First-principles data

r²SCAN+rVV10 gives the band of the O-H stretch of hydrogen-bonded OH bonded to Si (one mode per cell) at the reacting site before the step O-HfCl(OH)2* + H2O → O-Hf(OH)3* + HCl (earlier: HfCl4 binds at O-H and loses Cl as HCl, then H2O replaces the grafted group's Cl with OH, releasing HCl (twice)) on hydroxylated α-cristobalite SiO₂(101) (single silanols, 4.9 OH/nm²) (lateral cell size 1.6 nm²) (remark: not checked against measurements) an infrared intensity (per cell, field normal to the surface) of 180 km/mol.